According to DFT-PBEsol, a (100)-oriented surface of tetragonal Mn-Fe-Ni compound MnFeNi2 (space group No. 119) (7.1 Å thick film) has a work function Φ of 4.0 eV.